r2SCAN meta-GGA run on trigonal Hf2NbCN2 [P3m1], V_{C}⁰, supercell size: 24 atoms finished: electronic density of states near the Fermi level (within about 0.4 eV) = 0.308 states/eV per atom
vdW-DF-C09 run on monoclinic Nb2W2Mo [Cm], Zr_{Nb} (8-fold site), Zr doping level: 16.7% finished: electronic density of states near the Fermi level (within about 0.4 eV) = 0.655 states/eV per atom